Task: estimate the PBEsol result for tetragonal Co-Pt-Cu compound Co₃Pt₂Cu₃ in P4mm, #99.
Answer: net magnetic moment 0.7 μB/atom

In experiments on Ni3Fe (Pm-3m), the saturation moment per atom is 1.22 μB (single crystal, 300 K, atomically ordered, volume magnetization).
Q: What does WC give for L12 Ni₃Fe?
A: The net magnetic moment is 1.2 μB/atom.

Measurements on Ni (Fm-3m) find a saturation moment per atom of 0.6 μB (fcc).
Q: What does LDA (VWN) give for Ni?
A: The net magnetic moment is 0.6 μB/atom.

Q: What does PBE give for tetragonal K₂OsF₅Br in I4mm, #107?
A: The net magnetic moment is 0.2 μB/atom.

Q: What does WC give for hexagonal MnTe (manganese telluride) in P6₃/mmc, #194 (at 1 gigapascals)?
A: The net magnetic moment is 0.0 μB/atom.

As measured, MnCoP (Pnma) has a saturation moment per atom of 1 μB (approximate).
Q: What does PBE give for MnCoP in P-62m?
A: The net magnetic moment is 1.0 μB/atom.

Q: What does PBE+D3(BJ) give for V2Hf2S7Se in P3m1?
A: The net magnetic moment is 0.2 μB/atom.

Task: estimate the PBEsol result for cubic Cd₂MoSiO₆ in Fm3̄m, #225.
Answer: net magnetic moment 0.2 μB/atom